First-principles data

surface dissociation step CHCCHC(ad) → 2 CHC(ad) on ruthenium(0001) | RPBE//rev-vdW-DF2 (remark: not checked against measurements) | reaction energy at infinite separation of the adsorbed species: 0.03 eV
F loss from SiFI2* to give SiI2* and F* on Si-terminated C49-TiSi2(021) (a axis shortest, b axis longest) | optB88-vdW//rev-vdW-DF2 (remark: not checked against measurements; an adsorbate has partly split) | reaction energy at infinite separation of the adsorbed species: -0.15 eV
reaction NH* + O* → OH* + N* on Mo/Si-terminated tetragonal MoSi2(110) | r²SCAN+rVV10//rev-vdW-DF2 (remark: not checked against measurements) | reaction energy at infinite separation of the adsorbed species: 0.47 eV
CCHCC* → CHC* + C2* on W(110) | r²SCAN+rVV10//rev-vdW-DF2 (remark: not checked against measurements) | reaction energy at infinite separation of the adsorbed species: -1.62 eV